Computed values

When SnSiC2 in P3m1 is calculated with RPBE, the directionally averaged hole effective mass (harmonic mean) is 0.483 m0.
We ran DFT-PBEsol on Sr2ZrTiO6 in P4/mcc (remark: doubtful) and found that its directionally averaged hole effective mass (harmonic mean) is 2.163 m0.
When GeSiO4 in Cmmm (P = 4 GPa) is calculated with DFT-PBE, the directionally averaged hole effective mass (harmonic mean) is 1.296 m0.
When Sr3ZrHfTiO9 in Amm2 ((100) biaxial strain, ε = +1.5%) is calculated with DFT-r2SCAN, the directionally averaged hole effective mass (harmonic mean) is 1.461 m0, the elastic strain energy is 6.191 meV/atom and the mean in-plane normal stress in the tension-positive convention is 4.998 GPa.
When Cs2PbO3 in Cmcm is calculated with DFT-PBE (remark: doubtful), the directionally averaged hole effective mass (harmonic mean) is 2.768 m0.
When LiHV2O6 in R3 is calculated with DFT-PBEsol, the directionally averaged hole effective mass (harmonic mean) is 2.465 m0.
When WMo3S8 in P-6m2 (uniaxial strain ∥ [11-20]: +1.5%, transverse dimensions constant) is calculated with DFT-r2SCAN, the directionally averaged hole effective mass (harmonic mean) is 0.661 m0.
When K3Br2I in P-6m2 is calculated with DFT-PBEsol, the directionally averaged hole effective mass (harmonic mean) is 1.231 m0, the G_Hill is 6.57 GPa, the isotropic Young's modulus in the Voigt–Reuss–Hill (VRH) scheme is 17.04 GPa, the elastic tensor component C11 is 19.79 GPa and the elastic tensor component C12 is 10.90 GPa.